We ran PBE0-D3(BJ)//ωB97X-D3(BJ) on an intermediate of the gas-phase ligand exchange Ir(C2H4)2Cp + AlH3 → IrH(C2H4)2 + AlH2Cp (singlet state, after bond formation but before bond cleavage) (remark: not checked against measurements) and found that its enthalpy at 298 K relative to the separated reactants is -84.3 kJ/mol.
When the reaction Ti(N(CH3)2)3(Cp)* + H* → Ti(N(CH3)2)3* + CpH* on Al-terminated γ-TiAl(110) is calculated with harmonic transition-state theory on r2SCAN+rVV10//rev-vdW-DF2 (remark: the same calculation in rev-vdW-DF2 missed its lab check on barriers; the energy of spin polarization is rev-vdW-DF2's; the program warned about an electronic state; only an estimate, as no saddle converged; the slab's lower magnetic state isn't used), the log10 of the forward rate constant in s⁻¹ (200 °C, per site at unit coverages) is -6.0, the log10 of the forward rate constant in s⁻¹ (300 °C, per site at unit coverages) is -2.6, the log10 of the forward rate constant in s⁻¹ (400 °C, per site at unit coverages) is -0.2 and the log10 of the backward rate constant in s⁻¹ (300 °C, per site at unit coverages) is -5.5.
We ran B2GP-PLYP-D3(BJ)//ωB97X-D3(BJ) on the gas-phase dissociative ionization e⁻ + Hf(NMe2)(OH) → Hf(OH)⁺ + NMe2 + 2 e⁻ (remark: not checked against measurements) and found that its thermochemical threshold energy at 0 K is 10.48 eV.
We ran DFT-r2SCAN on a Zn atom (neighbours O at 1.91, 1.94 and 1.97 Å; H at 1.67 Å; nearest metal Zn at 2.82 Å; 1.67 Å from the defect) at an O vacancy holding two H (charge +2; as one H on metal and a hydroxyl; the missing O was bonded to 1 In and 3 Zn; nearest metals Zn at 1.9 Å, Zn at 2.0 Å, Zn at 2.4 Å, In at 2.6 Å and Ga at 3.1 Å) in amorphous InGaZnO_x (In/Ga/Zn molar ratio 1/1/4) (remark: such values missed their lab check; a learned potential made the glass) and found that its quadrupole coupling C_Q of ⁶⁷Zn is 6.6 MHz and its field-gradient asymmetry η is 0.50.
When aqueous-phase scission of the silicon–oxygen bond in Si(OH)3-OSi(OH)F2 (a molecular model for SiO2) by the HF2⁻ ion (with 3 extra explicit water molecules and 1 M etchant, via an associative route) is calculated with r2SCAN-D4/SMD//B3LYP-D4 (remark: this method missed its lab check), the Gibbs energy barrier at 25 °C (largest rise from the reactants or any minimum reached first) is 38.2 kJ/mol and the log10 of the Eyring rate per bond in s⁻¹ (25 °C, 1 mol/L of etchant) is 6.1.
We ran r2SCAN + defect scattering theory on Cl on Al's site in Al5Mo in R-3c (the 12c Al site) (remark: not checked against measurements) and found that its residual resistivity in the dilute limit (averaged over directions) is 39.9 μΩ cm per at.%, its residual resistivity in the dilute limit (along a) is 40.9 μΩ cm per at.% and its residual resistivity in the dilute limit (along c) is 38.0 μΩ cm per at.%.
When an O atom (bonded to 3 Ga; 2.75 Å from the defect) at an O vacancy holding one H (charge +1; as H on metal; the missing O was bonded to 3 Ga; nearest metals Ga at 1.8 Å, Ga at 1.8 Å, Ga at 2.6 Å, Ga at 3.1 Å and Ga at 3.4 Å) in a-Ga2O3 is calculated with LAK on r2SCAN geometries (remark: such values missed their lab check; a learned potential made the glass), the quadrupole coupling C_Q of ¹⁷O is 6.08 MHz.
When the surface reaction Ni(CH2CHCH2)(ads) → Ni(CH2CHCH)(ads) + H(ads) on Al/Ni-terminated NiAl(110) initially covered with Al(CH3) at 6.4 per nm² (A = 0.94 nm²) is calculated with harmonic transition-state theory on RPBE//rev-vdW-DF2 (remark: the layer rearranges into a higher form than its reference, and a lower one may exist; an adsorbed state may be short-lived), the log10 of the backward rate constant in s⁻¹ (300 °C, per site at unit coverages) is 12.0.